Simulation summary

Compound	Symmetry	experiment	Theory	Remark	Energy of formation [eV/atom]
monoclinic Ca3SnPb2Te6	C2/m	-	r2SCAN	-	-1.2
BaGa2O4	I41/a	-	r2SCAN+D3(BJ)-ATM	-	-2.2
rhombohedral Y2In2Se	R-3m	-	TM	-	-1.0
V6RhNi	Pm-3	-	PET-OMat-S (machine-learned potential)	-	-0.2
Ba2ScAgO4	P4/mmm	-	r2SCAN+D3(BJ)-ATM	-	-2.8
W2TaSi6	Fmmm	-	HSE06	doubtful: it includes the strain energy of another functional's geometry	-0.4
monoclinic Ti2Zr4N3	Cm	-	LDA	doubtful: it includes the strain energy of another functional's geometry	-1.6
cubic Na3LuO3	Pm-3m	-	OFR2	-	-2.2
tetragonal Na4Be4As3P	I4mm	-	r2SCAN-L	-	-0.5
triclinic Ta3NbSb4O4	P1	-	PBEsol	-	-1.1
trigonal ZrNbWN3	P-3m1	-	PBEsol	-	-1.1
rhombohedral InGa3BP5	R3m	-	LDA	doubtful: it includes the strain energy of another functional's geometry	-0.2
orthorhombic indium monotelluride	Pnnm	InTe (I4/mcm): formation enthalpy = -17.2 kcal/mol (298 K)	PET-MAD-S 1.6 (machine-learned potential)	doubtful: it relaxed to a cell whose proportions differ from the given one's by over 8%	-0.4
orthorhombic BaSrLa2Ag8	Immm	-	HSE06	-	-0.3
Ir2CuAl	P4mm	-	PBEsol	-	-0.2
PbGe2SeTe2	P3m1	-	r2SCAN+rVV10	-	-0.2
tetragonal BaRuIrAs2	I-4m2	-	r2SCAN+SOC	-	-0.8
tetragonal Ti2IrB2	P4/mbm	-	SevenNet-0 (machine-learned potential)	doubtful: it relaxed to a cell whose proportions differ from the given one's by over 8%	-0.9
rhombohedral Sc4PdNi2Cu	R-3m	-	HSE06	-	-0.6
tetragonal CaYNO	P4/mmm	-	MACE-MPA-0 (machine-learned potential)	-	-2.4
orthorhombic CsRbLi2Hg2Se4	Cmm2	-	vdW-DF3-opt2	-	-0.9
cubic LiTaOsGe	F-43m	-	PET-OMat-S (machine-learned potential)	-	-0.3
cubic Ti6PdCd	Pm-3	-	SCAN+rVV10	-	-0.2
monoclinic PbSi5	C2/m	-	optB88-vdW	-	0.2